Calculated properties

crystal	space group	case	method	remark	result
W	Im-3m, #229	large two-dimensional adatom island on the (211) face, bulk-terminated, 0 K Wulff island built from steps along [-111], [01-1] and [0-11], the last two being the steps of faces inclined towards (111) and (100) respectively	r²SCAN+rVV10 on rescaled PBEsol geometries	this method missed its lab check; not converged with the slab's thickness or the k-mesh; run without spin, though a magnetic state lies lower	island aspect ratio (maximum width/minimum width) 1.96; L_step/L_total for island edges along [-111] 63 %; ratio of total step length to island perimeter, L_step/L_tot, for the [01-1] step of surfaces misoriented toward (111) 19 %; ratio of total step length to island perimeter, L_step/L_tot, for the [0-11] step of surfaces misoriented toward (100) 19 %
B1 MgO	-	vacant O site adjacent to a Ga atom occupying a Mg lattice site (Vac_O–Ga_Mg), most stable geometry for each charge state	HSE06 hybrid DFT	the supercell may bias an open shell's anisotropy; not checked against measurements	(+1/0) charge transition level above the VBM at -1.5% hydrostatic volume change 5.623 eV; (+1/0) charge transition level above the VBM at +1.5% hydrostatic volume change 5.438 eV; ε(+1/0) − E_VBM at -2% (001) biaxial strain, lowest-energy orientation 5.655 eV; ε(+1/0) − E_VBM at +2% (001) biaxial strain, lowest-energy orientation 5.343 eV; defect level E(+1/0) − E_v in the most stable orientation, uniaxially stressed along [110] to -1% strain 5.537 eV; defect level E(+1/0) − E_v in the most stable orientation, uniaxially stressed along [110] to +1% strain 5.445 eV
hydroxylated α-Al2O3(0001) slab bearing 15.3 bridging OH per square nanometer of surface	-	band of the antisymmetric Mo-F stretch of F bonded to Mo (mixed with the bend of OH bonded to two Al; the higher in wavenumber of 2 such; 2 modes per cell) at the reacting site after the step O-H* + MoF6 → O-MoF5* + HF, simulation cell of 1.4 nm²	rev-vdW-DF2	such values missed their lab check in r2SCAN+rVV10; the product may have lower forms; less sure, as it couples to atoms that were held	harmonic freq. (intensity-weighted avg.) 597 cm⁻¹
Al7BN8	Cm, #8	Pt atom occupying a B lattice site (Pt_B), chemically ordered alloy	DD-RSH-CAM	a charge may not be stable	most positive stable charge 3 e
Rh(cyclo-CH2CHCHCHCHCH)* → Rh* + cyclo-CH2CHCHCHCHCH* on Rh(100)	-	-	harmonic transition-state theory on rev-vdW-DF2	this method missed its lab check on barriers; a bond is so stretched that an adsorbate may be little more than its pieces	log10 of the forward rate constant in s⁻¹ at 200 °C 9.4; log10 of the forward rate constant in s⁻¹ at 300 °C 10.0; log10 of the forward rate constant in s⁻¹ at 400 °C 10.4
magnesium cadmium telluride (Mg3CdTe4)	P-43m, #215	Sc atom occupying a Mg lattice site (Sc_Mg), chemically ordered alloy	HSE06 hybrid DFT	this method missed its lab check on levels	FWHM at 300 K of the luminescence from hole capture by a centre of charge 0 0.28 eV
wurtzite ZnO with Na on 8.33% of the cation sites and B on 8.33% of the cation sites	-	stress-free, one quasi-random Zn40Na4B4O48 cell	DFT-LDA	the same calculation in r2SCAN+rVV10 missed its lab check	basal-plane high-frequency permittivity ε_∞,11, 3 ∥ c 4.49; optical dielectric constant along the c-axis 4.56
cubic BN	-	Zr atom occupying a B lattice site (Zr_B), charge state q = 0, spin S = 1/2, defect density 1×10²⁰ cm⁻³	r²SCAN + T-matrix and Boltzmann transport	this method missed its lab check; leaves out scattering by the defect's spin or reorientation; the force constants are rough	κ_L (300 K, defect mass perturbation only) 341 W/m·K; κ_lat at 300 K with the defect modeled as a pure force-constant perturbation 272 W/m·K
amorphous In-Ga-Zn oxide (In:Ga:Zn = 2:1:1)	-	In atom (bonded to 6 O; 2.74 Å from the defect) at interstitial H (charge +1; as a hydroxyl; nearest metals Zn at 2.5 Å, In at 2.5 Å, Ga at 2.7 Å, In at 2.7 Å and In at 2.9 Å)	LAK on r²SCAN geometries	such values missed their lab check, which had only other elements; a learned potential made the glass; includes a lasting rearrangement of the glass	¹¹⁵In C_Q 173 MHz
gaseous Sn(HCOO)(CH3)3	-	-	ωB97X-D3(BJ)	-	permanent electric dipole moment (μ) 2.34 D
bare θ-TaN(0001), ending in Ta	-	surface Ta atom (bonded to H and 3 N; level with the adsorbate-free surface's top heavy atom; one of 2 alike) beside reacted SiMe3(NMe2) (split into C4H12NSi (on Ta), CH2 (on Ta) and H (on Ta)), adsorbed at a surface density of 1.12 × 10¹⁴ per cm²	r²SCAN ΔSCF on r²SCAN+rVV10 geometries	its lab check passed, but had no case like this; the surface is metastable, as it has a lower form; other products may be lower	Ta 4f7/2 binding energy shift relative to the substrate peak -0.89 eV; initial-state contribution to the Ta 4f7/2 core-level shift relative to the substrate peak -0.44 eV; final-state contribution to the Ta 4f7/2 core-level shift relative to the substrate peak -0.45 eV
H abstraction from adsorbed AlH3(N(CH3)3) to give adsorbed AlH2(N(CH3)3) and adsorbed H on Mo(110) with 14.3 Al nm⁻² preadsorbed	-	A = 1.12 nm²	harmonic transition-state theory on r²SCAN+rVV10//rev-vdW-DF2	the same calculation in rev-vdW-DF2 missed its lab check on clean surfaces' barriers; may be too fast, as any rise to the separated fragments isn't counted	log10 of the forward rate constant in s⁻¹ at 200 °C 8.2; log10 of the forward rate constant in s⁻¹ at 300 °C 9.1; log10 of the forward rate constant in s⁻¹ at 400 °C 9.7; log10 of the reaction probability per gas-surface collision at 300 °C 0.0
wurtzite AlN	-	Hf atom occupying an Al lattice site adjacent to a Ca atom occupying an Al lattice site (Hf_Al–Ca_Al), most stable geometry for each charge state	DD-r²SCAN	not checked against measurements	lowest principal value of the force dipole tensor at defect charge q = +1, Fermi level at the top of the valence band (positive when it dilates the crystal) 25.0 eV; intermediate principal value of the elastic dipole tensor (positive = expansive) for charge state +1, Fermi level at the VBM 26.7 eV; elastic dipole tensor, max. principal value (q = +1, E_F at VBM, > 0 for expansion) 29.6 eV
amorphous ternary oxide containing indium and zinc in a mole ratio of 2 to 1	-	O atom (of a hydroxyl; neighbours In at 2.21 Å (which has 5 O), In at 2.25 Å (6 O), In at 2.45 Å (6 O); H at 0.975 Å; 0.98 Å from the defect) at interstitial H (charge +1; as a hydroxyl; nearest metals In at 2.6 Å, In at 2.6 Å, In at 2.6 Å, In at 2.7 Å and Zn at 2.8 Å)	HSE06 on r²SCAN geometries	such values missed their lab check; a learned potential made the glass; includes a lasting rearrangement of the glass	¹⁷O quadrupolar coupling constant C_Q -6.29 MHz; asymmetry parameter of the nuclear quadrupole interaction 0.37
zero-bias junction of FE HfO2(001) (Pca2_1) with N-terminated ZrN(111) on both sides	-	8 cation layers thick, ZrN (NaCl structure) strained to the film's in-plane lattice, single-domain state, abrupt interfaces, polarization zero at cubic fluorite	TASK on r²SCAN+rVV10 geometries	not checked against measurements; the electrode is strained by up to 6.9%; an electrode reconstructed	electric field in the film perpendicular to the interfaces (positive in the polarisation direction) 9.4 MV/cm
Y at the (10-11)[1-210] symmetric tilt grain boundary of hcp Ru	-	0.66 nm² per solute atom	DFT (PBEsol)	only its sign in r2SCAN was checked against measurements	ΔW_sep per solute atom (Rice-Wang), solute at the most stable site of either fracture surface, negative for embrittlement -2.93 eV
reaction [TeO(OH)2(H2O)2] + H2O2 ⇌ [Te(HO2)(OH)3(H2O)] + H2O in aqueous solution	-	ligand, in any protonation state: peroxide	ωB97M-V/SMD//B3LYP-D4 with 12 explicit outer waters	not checked against measurements, and ωB97M-V/SMD's mean absolute error on binding constants is 2.5 log units	logarithm of the equilibrium constant (log_10 K) at 25 °C 0.1; standard reaction Gibbs energy at 25 °C -0.4 kJ mol⁻¹
the aqueous cleavage of the Ta-O bond of TaO(OH)2-OTaO(OH)2 (a cluster model of Ta2O5) by OH⁻	-	3 further explicit waters, etchant at 1 mol/L, hydrolysis	ωB97M-V/C-PCM//B3LYP-D4	this method missed its lab check; the metal has fewer neighbors than in many solids, so may react far more easily than its film; the metal may hold too few waters; ωB97M-V's barriers on metals are below measured ones; forms with a further bridge, which can be much lower, were left out	Δ‡G at 25 °C (greatest increase from the reactants or any preceding local minimum) 56.1 kJ mol⁻¹; log10 of the reaction rate per bond in 1/s from the Eyring equation at 25 °C with 1 M etchant 3.0
4H-SiC	P63mc	Al on Si's site next to interstitial F, on the hexagonal site of Si, net spin 0 μB at charge 0 and 1 μB at charge -1, in a metastable form at charge 0	HISS	one charge is never the lowest (negative U); such values missed their lab check	Franck–Condon energy E_FC in final charge state 0, from the ground-state geometry of initial charge state -1 2.25 eV
InP	P63mc	wurtzite structure, in tension along [10-10], other stresses relaxed	DFT (PBEsol)	the same calculation in r2SCAN missed its lab check	ideal strength in tension (first peak of the true stress vs. strain curve) 11.9 GPa
hafnon (HfSiO4)	-	Cu atom occupying a Hf lattice site (Cu_Hf), charge -2, spin 1/2, about C2v symmetry, nucleus: Hf with 8 O at 2.01 to 2.30 Å, 3.57 Å from the atom with the most spin, mean of 2 alike	HSE06 hybrid DFT	hardly checked against measurements for such a metal; the isotropic part lacks core polarization	¹⁷⁷Hf HFC principal value A_ii (lowest in magnitude) -1.10 MHz; ¹⁷⁷Hf principal hyperfine coupling constant (middle by magnitude) -1.26 MHz; largest-magnitude principal value of the ¹⁷⁷Hf hyperfine tensor -1.27 MHz
gaseous Si(OMe)3(dmp)	-	name: (3-dimethylaminopropyl)trimethoxysilane	G0W0@ωB97X-D3(BJ)//ωB97X-D3(BJ)	not checked against measurements	ionisation energy of occupied level 30, counted from the highest, degenerate levels grouped 31.4 eV
SiN(C(CH3)(NCH3))(CH3) adsorbed on Co/Si-terminated CoSi2(110)	-	-	rev-vdW-DF2	this method missed its lab check	formation energy with CH4(g), NH3(g), SiH4(g) and H2(g) as reference species 2.27 eV
3R-MoS2	R3m	interstitial C	r²SCAN+rVV10	the spin is unsure; a lower state may be missing	number of unpaired electrons (q = -1) 1; number of unpaired electrons (q = -2) 0.0; C site-projected magnetic moment inside the PAW augmentation sphere, defect charge -1 0.00 μB
the gas-phase oxidative addition Rh(hfac)(CO)2 + CH4 → RhH(hfac)(CH3)(CO)2	-	hfac: hexafluoroacetylacetonate	r²SCAN-D4//ωB97X-D3(BJ)	the same calculation in ωB97M-V missed its lab check on activation energies	enthalpy barrier at 298 K with respect to the free reactants on the singlet potential energy surface 145.8 kJ mol⁻¹
hydroxylated (-111)-oriented monoclinic HfO2 surface with 2.3 × 10¹⁴ terminal and 2.3 × 10¹⁴ bridging OH per cm²	-	band of the symmetric C-H stretch of CH2 bonded to C and Ga (one mode per cell) at the reacting site after the step O-H* + GaEt3 → O-GaEt2* + C2H6, simulation cell of 1.3 nm²	rev-vdW-DF2	such values missed their lab check in r2SCAN+rVV10; the product may have lower forms	harmonic normal-mode frequency 2925 cm⁻¹
diamond cubic Si	-	interstitial C atom adjacent to Al on a lattice site (C_i–Al_Si), spin state with total moment 1 μB for defect charge 0 and 0 μB for defect charge -1, metastable form of the defect at charge 0	HISS + one-dimensional multiphonon theory with HSE06 coupling	other routes probably dominate; such values missed their lab check badly, and real capture can be far faster	direct NMP electron capture cross section, 300 K, charge state 0 3.8e-18 cm²
zirconium silicide (ZrSi2)	Cmcm, #63	vacancy-assisted In migration, Si-site substitution with a V_Si partner, c < a < b setting	RPBE on r²SCAN geometries	not checked against measurements	impurity–vacancy binding energy (positive if attractive) -0.07 eV
fluorinated monoclinic HfO2(-111), with 18.3 F per nm²	-	reaction Hf* + 4 F* + Hacac(g) → Hf vacancy + HfF3(acac)(g) + HF(g) at a top Hf atom (originally bonded to 6 F; already out on the surface, 6.3 Å from its lattice site), in a rebuilt form of the surface, 1.31 nm² cell	rev-vdW-DF2//r²SCAN+rVV10	r2SCAN+rVV10 missed its lab check on which materials etch; the surface has many rebuilt forms, and lower ones may exist; the surface is metastable, as it has a lower form	overall ΔE per removed atom 1.84 eV
amorphous ternary oxide containing indium and zinc in a mole ratio of 1 to 3	-	Zn atom (bonded to 4 O at 1.90 to 2.07 Å), quenched structure 6, no defects	LAK on r²SCAN geometries	such values missed their lab check; a learned potential made the glass	zinc-67 quadrupolar coupling C_Q -25.8 MHz
amorphous ternary oxide containing gallium and zinc in a mole ratio of 2 to 1	-	O atom (bonded to 2 Ga and 1 Zn; 3.56 Å from the defect) at interstitial H (charge -1; as H on metal; nearest metals Ga at 1.6 Å, Ga at 2.7 Å, Zn at 2.8 Å, Zn at 3.0 Å and Ga at 3.0 Å)	r2SCAN meta-GGA	not checked against measurements; a learned potential made the glass; usually not the lowest form at this charge; includes a lasting rearrangement of the glass; without the cell's charged background, about 0.2 eV higher per unit of positive charge; with the core hole its sign may differ	ΔE_B(O 1s, initial state) with respect to the pristine-film O average -0.43 eV; O 1s binding energy shift without final-state effects, relative to the same atom in the absence of the defect -0.07 eV
zinc-blende GaP	-	W atom occupying a Ga lattice site (W_Ga), charge -1, atom: Ga with 4 P at 2.36 to 2.37 Å, 3.9 Å from the defect	r²SCAN ΔSCF	such values missed their lab check, which had only other elements; one k-point can split like atoms by about 0.3 eV	Ga 2p core-level shift relative to the perfect crystal -0.49 eV; Ga 2p BE shift due to initial-state effects, relative to the perfect lattice -0.36 eV; ΔE_B(Ga 2p) due to final-state effects (vs. the pristine host) -0.13 eV